Ba₂Au₂SnAs [No. 187] was studied in MACE-MPA-0 (machine-learned potential), where its Hill shear modulus equals 22.54 GPa, its VRH-averaged elastic modulus E equals 57.04 GPa, its single-crystal elastic constant C11 equals 83.92 GPa, its single-crystal elastic constant C12 equals 38.22 GPa, its single-crystal elastic constant C13 equals 21.40 GPa and its single-crystal elastic constant C33 equals 51.81 GPa. Within DFT-HSE06, Ta5Mo [Cmmm] is found to have a formation enthalpy of -0.06 eV/atom. Within r²SCAN-L, SrAl₂Te₄ [No. 97] (biaxial ε∥ = -2.25%, (001) plane) is found to have a calculated Eg of 1.71 eV. Au₂MgSiSe₂Te₂ [No. 5] was studied in TASK (remark: doubtful), where its me* equals 0.91 m_e. Within rMGGAC, BeHgS₂ [No. 122] is found to have a me* of 0.28 m_e. Within PET-OMat-S (machine-learned potential), ScNbRu₄ [No. 216] is found to have an atomic volume of 16.0 A^3/atom. VCo₃Al₂ [No. 123] (uniaxially strained by +2.4% along [001], zero transverse strain) was studied in DFT-HSE06, where its calculated Eg equals 0.00 eV. Within DFT-PBEsol, Zn₄SO₃ [No. 215] is found to have a max. Γ phonon freq. (computed cell) of 465.5 cm^-1 and a ZnS–ZnO mixing energy (F-43m endmembers as reference) of 76.60 meV per atom.